* HfTi3V6Mo4 (space group Cm): PET-MAD-S 1.6 (machine-learned potential) incompressibility 149 GPa
* La4PdZn (space group P4/mcc): WC (remark: doubtful: it includes the strain energy of another functional's geometry) E_form -0.3 eV per atom
* In4GaBAs6 (space group P1), Al substitutional on B (Al_B), 1 in every 4 substituted: DFT-r2SCAN a 4.115 Å, unit-cell parameter b 8.231 Å, unit-cell parameter c 9.361 Å, mean dopant–neighbour distance over the 4 closest atoms 2.550 Å, relative change in volume per atom 1.340 %
* PtPdIn(010) (space group C2/m), 4.1 Å thick film: PET-OMat-S (machine-learned potential) E_surf 1.2 J m-2
* BaIr8P4 (space group I4/m): DFT (LDA) (remark: doubtful: it includes the strain energy of another functional's geometry) E_form -0.5 eV per atom
* tetra-auricupride (AuCu), Mo substitutional on Au (Mo_Au), 1 in every 16 substituted: DFT-HSE06 ΔE_sub 2.2 eV
* Sb4Se3 (space group R-3m), neutral O interstitial defect (O_i), supercell of 28 atoms, under selenium-rich conditions: rev-vdW-DF2 formation enthalpy -1.0 eV
* Pd3Ge (space group I4/mcm), Cu substitutional on Pd (Cu_Pd) (13-fold site), 1 in every 24 substituted: PET-OMat-S (machine-learned potential) ΔE_sub 0.5 eV